Computed values

According to HSE06, the yttrium scandium gallium nitride Y<sub>6</sub>ScGaN<sub>8</sub> (R-3m) has a calculated largest energy gap near the Fermi level of 1.267 eV and a calculated energy gap between occupied and unoccupied states of 1.267 eV.